Simulation summary

formula; system; method; remark; result
loss of one H atom from adsorbed CH3CH(CH3)O to the Ir(111) surface, leaving CH3C(CH3)O* and H*; -; optB88-vdW//rev-vdW-DF2; the same calculation in rev-vdW-DF2 missed its lab check; activation energy from the adsorbed reactant 0.28 eV
reaction Ni(iPr-amd)2* → Ni(iPr-amd)* + iPr-amd* on Si-terminated NiSi2(111); iPr-amd: N,N'-diisopropylacetamidinate; r²SCAN+rVV10//rev-vdW-DF2; "the same calculation in rev-vdW-DF2 missed its lab check; the path may rise further; only an estimate, as no saddle converged"; "activation energy from the adsorbed reactant 1.89 eV; apparent activation barrier, referenced to the gas-phase reactant -1.46 eV"